DFT results

* Y2SiO5 (10-1) [C2/c]/YF3 (010) [Pnma] interface: r2SCAN+rVV10 with HSE06 band edges ΔE_v (Y2SiO5 relative to YF3) 3.40 eV, ΔE_c (Y2SiO5 relative to YF3) -0.350 eV
* R-3m Ba3As2O8(0001) on Pnna SnWO4(010): r2SCAN+rVV10 with HSE06 band edges ΔE_v (Ba3As2O8 relative to SnWO4) -1.39 eV, ΔE_c (Ba3As2O8 relative to SnWO4) 3.10 eV
* Na2HgO2 (001) [I4/mmm]/MgF2 (100) [P42/mnm] interface: r2SCAN+rVV10 with HSE06 band edges ΔE_v (Na2HgO2 relative to MgF2) 6.81 eV, ΔE_c (Na2HgO2 relative to MgF2) -0.0279 eV
* P63/mmc WSe2(0001) on F-43m InP(110): r2SCAN+rVV10 with HSE06 band edges ΔE_v (WSe2 relative to InP) 0.286 eV, ΔE_c (WSe2 relative to InP) 0.319 eV